First-principles data

Crystal  Space group  Case  Theory  Remark  Result
Hf2Ti3N5  C2/m  +2.25% uniaxial strain along [001]  r2SCAN  -  density of states within about 0.2 eV of the Fermi level 0.383 states/eV per atom; energy relative to the unstrained cell 5.963 meV/atom; uniaxial stress, positive in tension 8.307 GPa
TiNi (nitinol)  P-6m2  constrained to the TiCu lattice  PBE  -  density of states within about 0.2 eV of the Fermi level 1.730 states/eV per atom; mean Fermi velocity 2.306 10⁵ m/s; largest spin moment on one atom 0.001 μB
SnAuAg  I4/mmm  -  r2SCAN  -  density of states within about 0.2 eV of the Fermi level 0.336 states/eV per atom
CuS2  Pnnm  +1% uniaxial strain along [100]  revPBE  -  density of states within about 0.2 eV of the Fermi level 0.470 states/eV per atom; energy relative to the unstrained cell 0.469 meV/atom; uniaxial stress, positive in tension 0.866 GPa
AlInO3  Pm-3m  -  PBE+D3(BJ)  -  density of states within about 0.2 eV of the Fermi level 0.247 states/eV per atom
VWCO  R3m  -  PBE  -  density of states within about 0.2 eV of the Fermi level 0.492 states/eV per atom; mean Fermi velocity 4.022 10⁵ m/s; Drude plasma energy (mean over directions) 4.644 eV; Drude plasma energy (in the basal plane) 5.567 eV; Drude plasma energy (along c) 1.650 eV; resistivity times mean free path, ρλ (mean over directions) 10.77 10⁻¹⁶ Ω m²
PtHfS4  P-4m2  -  PBEsol  -  density of states within about 0.2 eV of the Fermi level 0.505 states/eV per atom
1T-platinum diselenide  P-3m1  (0001) biaxial strain, ε = -1.5%  r2SCAN  -  density of states within about 0.2 eV of the Fermi level 0.188 states/eV per atom; mean Fermi velocity 4.449 10⁵ m/s
ZnCoO2  P3m1  -  LDA  not the ground state; doubtful: the average over energy may be far from the value at the Fermi level itself, and can even change the other way  density of states within about 0.2 eV of the Fermi level 0.623 states/eV per atom
Zn3Sb2 (trizinc diantimonide)  Pn-3m  -  PW91  doubtful  density of states within about 0.2 eV of the Fermi level 0.209 states/eV per atom
Fe2Mn  P-3m1  (0001) biaxial strain, ε = -3%  PBEsol  -  density of states within about 0.2 eV of the Fermi level 1.182 states/eV per atom; spin polarisation near the Fermi level 49.08 %; largest spin moment on one atom 2.041 μB; mean in-plane stress, positive in tension -17.92 GPa
Ni2CoSi6  Immm  +2% uniaxial deformation along [100]  PBEsol  -  density of states within about 0.2 eV of the Fermi level 0.160 states/eV per atom
SnWTe4  P3m1  -  rev-vdW-DF2  doubtful: the result may have an error that comes from the set-up or the analysis  density of states within about 0.2 eV of the Fermi level 0.580 states/eV per atom
Rh4PAs  R-3m  -  r2SCAN+rVV10  -  density of states within about 0.2 eV of the Fermi level 0.317 states/eV per atom
WHfC2  Pmm2  constrained to the TaWC2 lattice  revTPSS  -  density of states within about 0.2 eV of the Fermi level 0.709 states/eV per atom; mean Fermi velocity 3.226 10⁵ m/s
WNbSSe3  P3m1  +1% (0001) biaxial strain, out-of-plane dimension fixed  r2SCAN+rVV10  -  density of states within about 0.2 eV of the Fermi level 0.436 states/eV per atom